Computed values

- wurtzite BP (P63mc), +1.5% biaxial strain in the (11-20) plane: HSE06 hybrid DFT calculated band gap 1.68 eV; vs experiment: unstrained BP (adamantine, F-43m): band gap = 2.0 eV (300 K)
- monoclinic Sn2AgYS4 (P2/m), [001] axis strained uniaxially by -2%: DD-r2SCANH calculated band gap 1.05 eV
- YBO2S (Cmc21): evGW0@r2SCAN calculated band gap 5.44 eV
- BeCu2GeSe4 (I-42m): HSE06 hybrid DFT calculated band gap 0.74 eV
- trigonal Si3C (P3m1): DFT-LDA calculated band gap 0.00 eV
- trigonal TiTa2Si2C5 (P3m1), (11-20) biaxial strain, ε∥ = -4.5%, ε⊥ = 0: HSE06 hybrid DFT calculated band gap 0.00 eV
- MgCdSeTe (R3m), at 3 GPa: r2SCAN meta-GGA calculated band gap 1.64 eV
- rhombohedral SnSi7 (R3), (0001) biaxial strain, ε∥ = +4.5%, ε⊥ = 0: r2SCAN meta-GGA calculated band gap 0.00 eV
- trigonal V3S5Se (P3m1): rVV10 calculated band gap 0.00 eV
- cubic SnCd3 (Pm-3m): HSE06 hybrid DFT calculated band gap 0.00 eV
- orthorhombic GeCu2O4 (Fddd), +2% equibiaxial strain in (110): HSE06 hybrid DFT calculated band gap 3.21 eV
- hexagonal W2N (P6_3/mmc): HSE06 hybrid DFT calculated band gap 0.00 eV
- orthorhombic IrRh2 (Immm): r2SCAN+rVV10 calculated band gap 0.00 eV
- Si5C3 (R3m), +2% uniaxial strain along [0001]: r2SCAN meta-GGA calculated band gap 0.00 eV
- trigonal AlScN2 (P3m1): DD-PBE0 calculated band gap 4.49 eV
- rhombohedral Li2NaPBr6 (R-3): GGA-PBEsol calculated band gap 2.80 eV
- trigonal PtTiS2Te2 (P3m1): HSE06 hybrid DFT calculated band gap 0.00 eV
- tetragonal Ga2MnO4 (I-4): DFT-LDA calculated band gap 0.19 eV
- monoclinic AlGaSb2 (P2_1/m): r2SCANh calculated band gap 0.70 eV
- orthorhombic HfCl3Br (Pmn2_1): HSE06+D3(BJ) calculated band gap 5.65 eV
- monoclinic CrNb6 (C2/m), [100] axis strained uniaxially by +0.5%: HSE12s calculated band gap 0.00 eV
- trigonal Li3F2Cl (P-3m1): HSE06 hybrid DFT calculated band gap 6.13 eV
- tetragonal SnBe2GeP4 (I-4), -0.5% equibiaxial strain in (001): HSE06 hybrid DFT calculated band gap 1.59 eV
- Ag4TiGeS6 (P1): r2SCAN+SOC calculated band gap 1.13 eV
- rhombohedral Hg2Zn2STe3 (R3m): HSE06 hybrid DFT calculated band gap 0.17 eV
- rhombohedral AlGa2B2Sb5 (R3m): HSE06 hybrid DFT calculated band gap 0.20 eV
- hexagonal GaPdNb (P-6m2): r2SCAN+SOC calculated band gap 0.00 eV
- PbScO2F (P21/m): DFT-LDA calculated band gap 2.76 eV
- monoclinic Zn2Si2PAs3 (C2), +2% equibiaxial strain in (001): DD-RSH-CAM calculated band gap 1.72 eV
- hexagonal Cu3SrSi2 (P6/mmm): HSE06 hybrid DFT calculated band gap 0.00 eV
- tetragonal Zn3IrLa4 (P4/mmm): GGA-PBEsol calculated band gap 0.00 eV
- rhombohedral Al2Ga5InAs8 (R3m): HLE16 calculated band gap 0.50 eV